compound  space group  system  theory  result
CrVO4-type InO$_4$P  Cmcm, #63  Cl at the O position, site 8f at 0 0.25 0.06  r2SCAN with HSE06 band edges  unpaired electrons (charge +1) 0.00; unpaired electrons (charge 0) 1; unpaired electrons (charge -1) 0.00
tetragonal zinc indium tin phosphide ZnIn$_2$SnP$_4$  I-42m, #121  Sb at the Sn position  r2SCAN with HSE06 band edges  unpaired electrons (charge +1) 0.00; unpaired electrons (charge 0) 1